Calculated properties

| crystal | space group | case | functional | remark | electron work function [eV] | experimental value |
|---|---|---|---|---|---|---|
| Al₅Rh₆Mn(0 1 0) surface | Cmmm, orthorhombic | 12.6 Å film | LDA | - | 5.0 | - |
| alpha-MoB₂(112̄0) surface | P6/mmm, hexagonal | 4.5 Å film | GGA-PBEsol | - | 5.2 | - |
| Hf₂S(112̄0) surface | P3̄m1, trigonal | 10.3 Å film | HSE | - | 3.2 | - |
| Fe₂Ca₂Ge₂N(0 1 0) surface | C2/m, monoclinic | 5.9 Å film | r2SCAN+rVV10 | - | 3.9 | - |
| SrAgCu2Sb2 | P-3m1 | (10-10) surface, 15.2 Å film | SOGGA | - | 4.3 | - |
| Cu₃Pt₄(1 0 0) surface | I4/mmm, tetragonal | 5.4 Å film | r2SCAN+SOC | - | 5.2 | - |
| rock-salt ZrN | Fm-3m | (110) surface, 9.7 Å film | GGA-PBEsol | - | 2.7 | ZrN (Fm-3m): work function 3.9 eV |
| AlLa₆Sb₂(101̄0) surface | P6̄2m, hexagonal | 14.7 Å film | r²SCAN | - | 2.8 | - |
| TaHf₂S₃Se₃ | R3, rhombohedral | 2D sheet, 1 layer | HSEsol+SOC | doubtful | 5.0 | - |
| W₃Nb(1 1 0) surface | Fm3̄m, cubic | 9.0 Å film | r2SCAN+SOC | - | 4.7 | - |
| TiHf₃Se₈ | - | neutral Hf vacancy defect (site 2 of 2) in a sheet, 36-atom cell | HSE | - | 6.3 | - |
| Ga₂AuPtLa(1 1 0) surface | P4/nmm, tetragonal | 4.4 Å film | r²SCAN | - | 3.3 | - |
| LiP(0 1 0) surface | P2₁/c, monoclinic | 9.8 Å film | HLE17 | - | 5.1 | - |
| TiSbSe₄ | C2/m, monoclinic | 2D sheet, 3 layers | LDA | - | 5.8 | - |
| BiAu(101̄0) surface | P6₃/mmc, hexagonal | 15.9 Å film | r²SCAN | - | 4.0 | - |
| ZnNi₂ScY(1 0 0) surface | Imm2, orthorhombic | 10.3 Å film | LDA | - | 3.8 | - |
| Sn₆Co₄Ca | - | film, in (001) orientation,, about 9 Å thick (on the ordered crystal's own axes), with Ge for the outermost Sn | HSE12s | - | 4.8 | - |
| InNiNb₄C₂(112̄0) surface | P6̄m2, hexagonal | 6.2 Å film | r²SCAN | - | 3.5 | - |
| Te₂Se | R3m, rhombohedral | 2D sheet, 4 layers | r2SCAN+D4 | doubtful | 5.9 | - |
| Ti₄N₃(1 0 0) surface | I4/mmm, tetragonal | 4.2 Å film | GGA-PBEsol | - | 3.0 | - |
| Al₄Ru₅Nb(1 1 0) surface | P4/mmm, tetragonal | 4.3 Å film | r²SCAN | - | 4.7 | - |
| Sr2PdGa10 | I4/mmm | (101) surface, 12.9 Å film | SG4 | - | 3.8 | - |
| Ni₂ScLaSi₂(112̄0) surface | P3̄m1, trigonal | 6.2 Å film | HSE | - | 3.8 | - |
| Ti2Pt2In | - | (100) film, about 7 Å thick (on the ordered crystal's own axes) | r²SCAN | - | 4.2 | - |
| VHf₂C₃(1 1 0) surface | I4/mmm, tetragonal | 6.7 Å film | GGA-PBEsol | - | 3.7 | - |
| HfNa₂I₆ | - | neutral Na vacancy defect in a sheet, 36-atom cell | GGA-PBEsol | - | 6.4 | - |
| Ag₈Ge | - | film, in (100) orientation,, about 9 Å thick | LDA | - | 4.5 | - |
| Sc₂Ti₂CBi₂(0 0 1) surface | I4/mmm, tetragonal | 14.9 Å film | r²SCAN | - | 3.1 | - |
| VIr3In2 | P4/mmm | (110) surface, 8.2 Å film | LDA | - | 4.9 | - |
| Pd₇ScAs₂(1 0 0) surface | I4/mmm, tetragonal | 4.0 Å film | HISS | - | 4.4 | - |
| Au₅Sc(0 1 0) surface | C2/m, monoclinic | 4.1 Å film | MS1 | - | 4.7 | - |
| Nb₄N₅(1 1 0) surface | I4/m, tetragonal | 19.3 Å film | GGA-PBEsol | - | 3.6 | - |